{"formula": "BiTeF", "sg": "P3m1", "xc": "r2SCAN", "magnetic moment [μB per atom]": 0.0}
{"formula": "Nb2Tc", "sg": "I4/mmm", "xc": "r2SCAN", "ΔHf [eV/atom]": -0.3}
{"formula": "TaGe9", "sg": "Cmcm", "xc": "r2SCAN", "ρ_calc [g/cc]": 6.63, "decomposition energy (negative if stable) [meV per atom]": 176, "atomisation energy per atom [eV/atom]": 4.18, "density of states at the Fermi level [per eV per atom]": 0.22}
{"formula": "Ti3VO8", "sg": "C222", "xc": "DFT (HSE06)", "Eg (HSE06 starting point for G₀W₀) [eV]": 2.59}
{"formula": "Sn2W3O8", "sg": "R3m", "case": "spin-paired calculation", "xc": "r2SCAN+rVV10", "theoretical direct band gap [eV]": 1.57}
{"formula": "NbN2", "sg": "P-3m1", "xc": "r2SCAN", "ΔHf [eV/atom]": -0.6}
{"formula": "Sr2CrTiO6", "sg": "Fm-3m", "case": "bands: r2scan, kelvin: 600", "xc": "r2SCAN+DMFT on the frontier bands at 600 K", "instantaneous m_loc along one axis (DMFT, frontier bands) [Bohr magnetons]": 1.99}
{"formula": "Sr5O4", "sg": "Pmmn", "xc": "r2SCAN", "ρ_calc [g/cc]": 4.45, "decomposition energy (negative if stable) [meV per atom]": 33, "atomisation energy per atom [eV/atom]": 4.87, "density of states at the Fermi level [per eV per atom]": 0.13}
{"formula": "TiMn7Ni8Sb8", "sg": "F-43m", "xc": "r2SCAN", "cell volume per atom [Å³ per atom]": 17}
{"formula": "Sr2CuTaO6", "sg": "Fm-3m", "xc": "r2SCAN", "magnetic moment [μB per atom]": 0.0}
{"formula": "Ag5AlS4", "sg": "P2_1", "xc": "r2SCAN+rVV10", "ΔHf [eV/atom]": -0.4}
{"formula": "Ru2IrO5", "sg": "Pmn2_1", "xc": "r2SCAN", "ρ_calc [g/cc]": 9.33, "decomposition energy (negative if stable) [meV per atom]": 303, "atomisation energy per atom [eV/atom]": 5.02, "density of states at the Fermi level [per eV per atom]": 0.54}
{"formula": "NiGeRuO5", "sg": "Pnma", "xc": "r2SCAN+U", "ΔHf [eV/atom]": -1.4}
{"formula": "BiAl2O5", "sg": "P4/mmm", "xc": "r2SCAN+rVV10", "ρ_calc [g/cc]": 5.68, "decomposition energy (negative if stable) [meV per atom]": 282, "atomisation energy per atom [eV/atom]": 5.30, "density of states at the Fermi level [per eV per atom]": 0.28}
{"formula": "Na6Mn3Si2O10", "sg": "P1", "xc": "r2SCAN+U", "incompressibility [GPa]": 51}
{"formula": "ZnGaPO", "sg": "Pca2_1", "xc": "r2SCAN+rVV10", "cell volume per atom [Å³ per atom]": 15}
{"formula": "Sc2Ti3IrO12", "sg": "P2", "xc": "r2SCAN+U", "cell volume per atom [Å³ per atom]": 11}
{"formula": "SrSn2Sb2As2", "sg": "R-3m", "xc": "r2SCAN", "remark": "without spin-orbit coupling", "theoretical bandgap energy [eV]": 0.0}
{"formula": "Rh2PdPtIn2Sb2", "sg": "Pm", "xc": "r2SCAN+rVV10", "cell volume per atom [Å³ per atom]": 19}
{"formula": "Ca3Ru2O7", "sg": "Cmc21", "xc": "r2SCAN", "ΔHf [eV/atom]": -2.3}
{"formula": "monazite-type calcium selenate", "xc": "HSE06", "theoretical bandgap energy [eV]": 5.8}
{"formula": "Ga2O", "sg": "P4/nmm", "xc": "r2SCAN", "cell volume per atom [Å³ per atom]": 17}
{"formula": "LaAlTiO5", "sg": "C2/c", "case": "spin-paired calculation", "xc": "r2SCAN", "cell volume per atom [Å³ per atom]": 12}
{"formula": "Sc2GeSe5", "sg": "Imm2", "xc": "r2SCAN+rVV10", "theoretical bandgap energy [eV]": 0.8}